non-crystalline HfO$_{2}$ carrying 6.7 fluorine atoms per nm² of surface, surface F atom (bonded to Hf; 1.8 Å below the adsorbate-free surface's top heavy atom) beside intact adsorbed EtSH, coverage 0.84 × 10¹⁴ cm⁻²
functional: HSE06 ΔSCF on r2SCAN+rVV10 geometries
remark: its lab check passed, but had no case like this; one small patch, and a learned potential made the glass; the surface is metastable, as it has a lower form
F 1s binding energy (referenced to the vacuum level of the adsorbate-free surface, calibrated to one measured line): 690.23 eV